Simulation summary

Compound; Case; Theory; Remark; Result
the aqueous cleavage of the Si-O bond of Si-OH at a corner of the cage Si4O6, whose other corners bear H (a cluster model of SiO2) by water; 3 further explicit waters, in pure water, associative path; r2SCAN-D4/SMD//B3LYP-D4; this method missed its lab check; "free energy of the pre-reaction complex with respect to the isolated reactants at 25 °C 7.2 kJ/mol; Gibbs energy of activation Δ‡G for TS1 measured from the isolated reactants (formation of the Si-O bond, 25 °C) 36.0 kJ/mol; ΔG for forming the first intermediate, an adduct, from the separate reactants at 25 °C 21.0 kJ/mol; ΔG of the second intermediate vs. separated reactants (adduct, 25 °C) 36.3 kJ/mol; ΔG(INT3, adduct) vs. separated reactants at 25 °C 21.9 kJ/mol; TS4 Gibbs energy ΔG referenced to the separate reactants at 25 °C (Si–O bond rupture) 32.3 kJ/mol"
aqueous cleavage of the Si-Si bond of Si(NH2)3-SiH3 (a cluster model of silicon-rich nitride) by F⁻; plus 3 explicit H2O, etchant conc. 1 M, proceeding associatively; ωB97M-V/SMD//B3LYP-D4; this method missed its lab check; "free energy of the pre-reaction complex with respect to the isolated reactants at 25 °C 36.3 kJ/mol; Gibbs energy of activation Δ‡G for TS1 measured from the isolated reactants (formation of the Si-F bond, 25 °C) 59.6 kJ/mol; ΔG for forming the first intermediate, an adduct, from the separate reactants at 25 °C 48.7 kJ/mol; G(TS2) − G(separated reactants) for the Si–Si bond-breaking step at 25 °C 53.0 kJ/mol; relative free energy of the bond-cleaved second intermediate bearing a new group on its center (25 °C, sum of isolated reactants set to zero) 26.7 kJ/mol; Gibbs free energy of TS3 (H transfer) relative to the separated reactants at 25 °C 53.4 kJ/mol"
reaction of H3O⁺(aq) with the SiGe model cluster Ge(SiH3)2(OH)-SiH3 that hydrolyzes the Ge–Si bond; microsolvated by 3 additional H2O, c(etchant) = 1 mol/L, direct path without an adduct; LC-ωPBE-D3(BJ)/SMD//B3LYP-D4; "this method missed its lab check; probably too high, as the hydronium must stay beside the bond"; "free energy of the pre-reaction complex with respect to the isolated reactants at 25 °C 21.4 kJ/mol; free-energy barrier from the separated reactants for Ge–O bond formation and Ge–Si bond cleavage with hydrogen transfer at 25 °C 191.1 kJ/mol; ΔG of the product complex vs. separated reactants (25 °C) 17.9 kJ/mol"
splitting of the Si–Si bond of the SiGe model cluster Si(OH)3-Si(GeH3)3 in water with HF2⁻ as the etching species; plus 3 explicit H2O, etchant conc. 1 M, proceeding associatively; LC-ωPBE-D3(BJ)/SMD//B3LYP-D4; this method missed its lab check; "free energy of the pre-reaction complex with respect to the isolated reactants at 25 °C 11.7 kJ/mol; Gibbs energy of activation Δ‡G for TS1 measured from the isolated reactants (formation of the Si-F bond, 25 °C) 56.0 kJ/mol; ΔG for forming the first intermediate, an adduct, from the separate reactants at 25 °C 27.5 kJ/mol; relative free energy of the bond-cleaved second intermediate bearing a new group on its center (25 °C, sum of isolated reactants set to zero) 31.2 kJ/mol; free energy of the third transition state (2 hydrogen transfers) relative to the isolated reactants at 25 °C 49.7 kJ/mol; ΔG of the product complex vs. separated reactants (25 °C) -76.3 kJ/mol"
the aqueous cleavage of the Si-O bond of Si(OH)3-OSn(OH)3 (a cluster model of a silicate of Sn) by H3PO4; 3 further explicit waters, etchant at 1 mol/L, associative path; ωB97M-V/SMD//B3LYP-D4; "this method missed its lab check; includes the metal's uptake of water; the metal may hold too few waters; forms with a further bridge, which can be much lower, were left out"; "free energy of the pre-reaction complex with respect to the isolated reactants at 25 °C -45.0 kJ/mol; ΔG for forming the first intermediate, an adduct, from the separate reactants at 25 °C -19.9 kJ/mol; ΔG(INT3, adduct) vs. separated reactants at 25 °C -4.7 kJ/mol"
hydrolysis of the Si–O bond in the SiO2 cluster model Si(OSiH3)F2-OSiH3 by H2O in aqueous solution; model with 6 extra explicit waters, reacting associatively in pure water; ωB97M-V/C-PCM//B3LYP-D4; this method missed its lab check; "free energy of the pre-reaction complex with respect to the isolated reactants at 25 °C 28.1 kJ/mol; Gibbs energy of activation Δ‡G for TS1 measured from the isolated reactants (formation of the Si-O bond, 25 °C) 44.7 kJ/mol; ΔG for forming the first intermediate, an adduct, from the separate reactants at 25 °C 35.1 kJ/mol; ΔG of the second intermediate vs. separated reactants (adduct, 25 °C) 36.7 kJ/mol; Gibbs energy ΔG at 25 °C of transition state 3 (silicon–oxygen bond cleavage accompanied by hydrogen transfer) referenced to infinitely separated reactants 48.3 kJ/mol; ΔG of the product complex vs. separated reactants (25 °C) 33.7 kJ/mol"
OH⁻-mediated Si–Ge bond scission in the SiGe model cluster Si(GeH3)(SiH3)(OH)-GeH3 in water; plus 3 explicit H2O, etchant conc. 1 M, proceeding associatively; ωB97M-V/SMD//B3LYP-D4; this method missed its lab check; "free energy of the pre-reaction complex with respect to the isolated reactants at 25 °C -15.1 kJ/mol; Gibbs energy of activation Δ‡G for TS1 measured from the isolated reactants (formation of the Si-O bond, 25 °C) 42.7 kJ/mol; ΔG for forming the first intermediate, an adduct, from the separate reactants at 25 °C 4.0 kJ/mol; relative free energy of the bond-cleaved second intermediate bearing a new group on its center (25 °C, sum of isolated reactants set to zero) -19.9 kJ/mol; Gibbs free energy of TS3 (H transfer) relative to the separated reactants at 25 °C -3.4 kJ/mol; ΔG of the product complex vs. separated reactants (25 °C) -81.3 kJ/mol"
Si–C bond cleavage by HF in the low-k organosilicate cluster model Si(OH)3-CH3 in aqueous solution; plus 4 explicit H2O, etchant conc. 1 M, proceeding associatively; PBE0-D3(BJ)/SMD//B3LYP-D4; this method missed its lab check; "free energy of the pre-reaction complex with respect to the isolated reactants at 25 °C 17.4 kJ/mol; ΔG(separated reactants → TS1) for Si-F formation with 2 H transfers at 25 °C 70.2 kJ/mol; Gibbs free energy of the intermediate (adduct) relative to the separated reactants at 25 °C 34.1 kJ/mol; second transition-state free energy at 25 °C for silicon–carbon bond cleavage with 4 hydrogen transfers, referenced to infinitely separated reactants 167.0 kJ/mol; ΔG of the product complex vs. separated reactants (25 °C) -82.8 kJ/mol"
aqueous-phase Ga–N bond scission by HF + H3O⁺ in the GaN model cluster GaF2(H2O)-NHGa(OH)2(H2O); explicit solvation by 3 extra waters, 1 molar etchant in preassociated form, bond from metal to entering group formed first; ωB97M-V/SMD//B3LYP-D4; "this method missed its lab check; includes the metal's uptake of water; the metal may hold too few waters; forms with a further bridge, which can be much lower, were left out"; "free energy of the pre-reaction complex with respect to the isolated reactants at 25 °C -45.1 kJ/mol; ΔG‡(TS1) vs. separated reactants (Ga–F formation + H transfer, 25 °C) -41.2 kJ/mol; intermediate free energy referenced to the free reactants (bond not yet broken, entering group other than water bonded to the metal, 25 °C) -58.7 kJ/mol; G_rel of transition state 2 (H transfer and Ga–N bond rupture, 25 °C, zero at the isolated reactants) 2.0 kJ/mol; ΔG of the product complex vs. separated reactants (25 °C) -91.1 kJ/mol"
breaking of the Si–O bond in the SiO2 model compound Si(OSiH3)(OH)2-OH by the HO2⁻ ion (its O–O bond remaining unbroken) under aqueous conditions; plus 3 explicit H2O, etchant conc. 1 M, proceeding associatively; PBE0-D3(BJ)/SMD//B3LYP-D4; this method missed its lab check; "free energy of the pre-reaction complex with respect to the isolated reactants at 25 °C -21.0 kJ/mol; Gibbs energy of activation Δ‡G for TS1 measured from the isolated reactants (formation of the Si-O bond, 25 °C) 22.3 kJ/mol; Gibbs free energy of the intermediate (adduct) relative to the separated reactants at 25 °C 8.7 kJ/mol; G_rel of transition state 2 (H transfer and Si–O bond rupture, 25 °C, zero at the isolated reactants) 55.2 kJ/mol; ΔG of the product complex vs. separated reactants (25 °C) 1.8 kJ/mol"
the aqueous cleavage of the Ti-N bond of Ti(OOH)(OH)2-NHTi(OH)3 (a cluster model of titanium nitride in peroxide) by OH⁻; 3 further explicit waters, etchant at 1 mol/L, hydrolysis; ωB97M-V/SMD//B3LYP-D4; "this method missed its lab check; includes the metal's uptake of water; the metal may hold too few waters; forms with a further bridge, which can be much lower, were left out"; free energy of the pre-reaction complex with respect to the isolated reactants at 25 °C -50.5 kJ/mol
aqueous-phase Si–O bond cleavage by H2O in a Si(CH3)(OH)2-OSiH3 cluster model of low-k organosilicate glass; direct path (no adduct), 1 extra explicit water, pure water; r2SCAN-D4/SMD//B3LYP-D4; this method missed its lab check; "free energy of the pre-reaction complex with respect to the isolated reactants at 25 °C 8.5 kJ/mol; Gibbs energy of activation Δ‡G at 25 °C referenced to the separated reactants (Si–O bond making and breaking, 2 hydrogen transfers) 115.4 kJ/mol; ΔG of the product complex vs. separated reactants (25 °C) 23.3 kJ/mol"